{"compound": "MgFe2", "space_group": "P63/mmc", "method": "WC", "net magnetic moment [μB per atom]": 1.46}
{"compound": "CrGeO4", "space_group": "I41md", "method": "r²SCAN+rVV10", "net magnetic moment [μB per atom]": 0.33}
{"compound": "Hf2TiIrO8", "space_group": "Cmm2", "system": "(100) surface, 10.0 Å film", "method": "DFT (PBEsol)", "net magnetic moment [μB per atom]": 0.04}
{"compound": "trigonal BaMnPtO6", "space_group": "#149", "method": "r²SCAN+rVV10", "net magnetic moment [μB per atom]": 0.11}
{"compound": "GeCr2VSe6", "space_group": "R3", "method": "hybrid DFT (HSE06)", "net magnetic moment [μB per atom]": 0.71}
{"compound": "hexagonal ErCuGe", "space_group": "#186", "method": "DFT (PBEsol)", "net magnetic moment [μB per atom]": 0.90}
{"compound": "rhombohedral CaIrO3 (calcium iridate)", "space_group": "#148", "system": "(0001) surface plane, slab thickness = 9.7 Å", "method": "PBEsol+SOC", "net magnetic moment [μB per atom]": 0.02}
{"compound": "Co2NiAl3", "space_group": "P3m1", "system": "(11-20) surface, 4.0 Å film", "method": "PBEsol+SOC", "net magnetic moment [μB per atom]": 0.50}
{"compound": "NpOSe", "space_group": "P4/nmm", "method": "PBEsol+SOC", "net magnetic moment [μB per atom]": 0.89}
{"compound": "WNiIrCo", "space_group": "Ama2", "method": "AM05", "net magnetic moment [μB per atom]": 0.06}
{"compound": "YCo2In", "space_group": "Pmma", "system": "(001) surface, 14.1 Å film", "method": "HISS", "net magnetic moment [μB per atom]": 0.87}
{"compound": "VW2GeSi5", "space_group": "Fmm2", "system": "(100) surface, 6.8 Å film", "method": "hybrid DFT (HSE06)", "net magnetic moment [μB per atom]": 0.24}
{"compound": "Ti2Co", "system": "thin film exposing the (001) face, approx. thickness: 10 Å, orientation: {100} (parent cubic basis), substitution: V for outermost Ti", "method": "DFT (r2SCAN)", "net magnetic moment [μB per atom]": 0.96}
{"compound": "orthorhombic MnIrCoPb", "space_group": "#44", "method": "DFT (PBEsol)", "net magnetic moment [μB per atom]": 1.26}
{"compound": "Fe4Pt2Pd2Ni", "system": "thin film exposing the (100) face, roughly 11 angstroms thick, using the ordered phase's crystallographic axes", "method": "DFT (r2SCAN)", "net magnetic moment [μB per atom]": 1.64}
{"compound": "tetragonal Pt3Ni2Au (110) surface", "space_group": "#123", "system": "slab thickness = 3.9 Å", "method": "PBEsol+SOC", "net magnetic moment [μB per atom]": 0.37}